With PET-OMat-S+D3(BJ) (machine-learned potential), we obtain for trigonal Rb2LiIrH6 (space group No. 164) a formation energy from the elements of -0.5 eV per atom.
With LDA, we obtain for a neutral Pt vacancy (site 2 of 2) in Ti2Pt2SSe7 (space group P3m1) (36-atom cell) (remark: doubtful: the average over energy may be far from the value at the Fermi level itself, and can even change the other way) a density of states N(E) averaged over approximately EF ± 0.4 eV of 0.437 states/eV per atom.
Calculations on tetragonal LaFeCoB2 (space group No. 119) with LDA yield a V/N of 13 A^3/atom.
With PBEsol, we obtain for substitutional sulfur on the selenium site (next to 4 Cr) in tetragonal MgCr5Se8 (space group No. 119) (sublattice concentration 1/16) a cell parameter a of 7.420 Å, a cell length c of 10.49 Å, an average bond length at the dopant site (4 nearest neighbors) of 2.406 Å and a relative change in volume per atom of -0.974 %.
With SG4, we obtain for the monoclinic CaLa2ZrO6 (010) surface (space group No. 14) (slab thickness = 12.0 Å) (remark: doubtful: it includes the strain energy of another functional's geometry) a surface energy γ of 1.0 J m-2.
With r2SCAN+rVV10, we obtain for substitutional platinum on the rhodium site (site 1 of 2) in orthorhombic MoRh2 (space group No. 62) (sublattice concentration 1/16) a substitutional energy of -0.2 eV.
With MS-B86bl, we obtain for a 2D form of monoclinic Pt2Se3Te (space group No. 11) (1L) an electron affinity of 4.6 eV.
Calculations on the (010) surface of LuSeO3Cl (space group Pnma) (3.4 Å film) with HISS yield a calculated band gap of 6.9 eV.
Calculations on rhombohedral LaRu2NiGa4 (space group No. 166) with PBEsol (remark: without LO-TO splitting) yield a highest-frequency Γ mode without LO–TO splitting of 235 cm-1.
Calculations on MgZnHg2STe3 (space group Amm2) with PBEsol yield an average distance between Hg and its 4 nearest neighbours of 2.755 Å.
With sX-LDA, we obtain for substitutional tin on the bismuth site in tetragonal In2PBi (space group No. 122) (sublattice concentration 1/8) a largest on-site spin moment of 0.083 μB.
Calculations on FeCu2Al4 (space group I4/mmm) with PBEsol yield a V/N of 14 A^3/atom.
With HSE06, we obtain for the (100) surface of CoSn4 (space group P4/nbm) (6.2 Å film) a calculated band gap of 0.0 eV.
Calculations on Pb substituting for Au (site 2 of 2) in Tl2Au4S3 (space group Pmmn) (1 in 16) with LDA yield a calculated widest DOS gap near the Fermi level EF of 0.736 eV and a calculated HOMO-LUMO gap of 0.000 eV. Experiment gives undoped Tl2Au4S3 (phase not stated) a band gap of 1.63 eV (direct).
With PBE0, we obtain for orthorhombic LuCuPbSe3 (space group No. 63) a calculated widest DOS gap near the Fermi level EF of 2.630 eV and a calculated HOMO-LUMO gap of 2.630 eV.
Calculations on the tetragonal YInBi2 (110) surface (space group No. 123) (slab thickness = 11.8 Å) with r2SCAN yield a surface energy γ of 0.4 J m-2.
With LDA, we obtain for the (001) surface of NaScGe2O6 (space group C2/c) (8.0 Å film) an electron affinity of 4.2 eV.
Calculations on Bi substituting for Te (site 1 of 4) in TiMoTe4 (space group P-3m1) (1 in 24) with rev-vdW-DF2 yield a density of states N(E) averaged over approximately EF ± 0.4 eV of 0.498 states/eV per atom.
Calculations on the (001) surface of MgPb6S7 (space group C2/m) (9.1 Å film) with HSE06 yield an average nearest-neighbour interatomic distance of 2.664 Å, a slab thickness d between the centres of the outermost atoms of 7.522 Å and a minimum distance between any two atoms of 2.571 Å.
With HSE12s, we obtain for the orthorhombic GdAlO3 (100) surface (slab thickness = 5.3 Å) a largest on-site spin moment of 6.947 μB.
Calculations on tetragonal PdAg8 (space group No. 139) with MACE-MPA-0 (machine-learned potential) yield a formation energy from the elements of 0.0 eV per atom.
With r2SCAN, we obtain for substitutional bismuth on the indium site in monoclinic Sc3In2Te6 (space group No. 12) (sublattice concentration 1/6) a substitutional energy of 0.7 eV.
Calculations on Hf substituting for Ta (next to 2 Mo, 2 Ta and 4 W) in Ta3W3Mo2 (space group Amm2) (1 in 12) with SOGGA11 yield a density of states N(E) averaged over approximately EF ± 0.4 eV of 0.628 states/eV per atom.
With r2SCAN50, we obtain for tungstenite (WS2) (space group No. 194) a calculated widest DOS gap near the Fermi level EF of 3.622 eV and a calculated HOMO-LUMO gap of 3.622 eV. Experimentally, it has a band gap of 1.35 eV (indirect, bulk).